Task: estimate the r2SCAN+D3(BJ) result for Al$_2$AsP (space group No. 160) (biaxial ε$_∥$ = +1%, (0001) plane).
Answer: calculated min. direct gap 2.619 eV

Task: estimate the GW (G₀W₀@PBE) result for ZrGeO4 (space group Cmmm) (at 6 GPa).
Answer: calculated min. direct gap 2.976 eV

Task: estimate the HSE06@PBE result for GeO$_6$Si$_2$ (space group No. 5) (-1.6% axial strain in the [001] direction).
Answer: calculated min. direct gap 6.699 eV

Task: estimate the HSE06+D3(BJ)-ATM result for CdZnSeTe (space group R3m) (-2.4% biaxial strain in the (10-10) plane).
Answer: calculated min. direct gap 1.535 eV

Task: estimate the PBEsol result for LiSnN (space group P63mc).
Answer: calculated min. direct gap 1.783 eV

Task: estimate the GLLB-SC result for HgS$_2$Zn (space group No. 156) (biaxial ε$_∥$ = -0.8%, (0001) plane).
Answer: calculated min. direct gap 1.044 eV

Task: estimate the PBE0@PBE result for MgSe$_2$Zn (space group No. 186) (biaxial ε$_∥$ = +3.6%, (0001) plane).
Answer: calculated min. direct gap 3.063 eV

Q: What does GW (G₀W₀@PBE) give for CuPt-ordered AlAs$_2$Ga (space group No. 160) (-4.5% axial strain in the [0001] direction)?
A: The calculated min. direct gap is 1.154 eV.